Simulation summary

We ran B3LYP-D4/C-PCM with 12 explicit outer waters on [Sn(H3SiO4)2(OH)2(H2O)2] in water (octahedral, singlet, ligand bound by 2 O, protonated at O ×6; ligand, in any protonation state: silicate) and found that its mean tin–ligand oxygen bond length is 2.040 Å, its mean Sn–OH bond distance is 2.034 Å, its average Sn–Ow bond distance is 2.191 Å, its number of hydrogen bonds donated to outer-sphere water molecules is 9 and its number of H-bonds accepted by the solute from the outer waters is 5.